First-principles data

Calculations on a (100) slab of tetragonal Ba2MgS2I2 [I4/mmm, No. 139] (7.4 Å slab) with r²SCAN yield an ionisation energy of 4.31 eV. Calculations on a (010) slab of monoclinic Ge5Si [P2_1/m, No. 11] (H-terminated 4.0 Å slab) with HSE06 yield an ionisation energy of 5.28 eV.